First-principles data

At the rev-vdW-DF2 level, a (100) slab of antiferrodistortive TiSrO₃ (11.0 Å film) (remark: doubtful: it includes the strain energy of another functional's geometry) shows a specific surface energy of 1.28 J/m^2.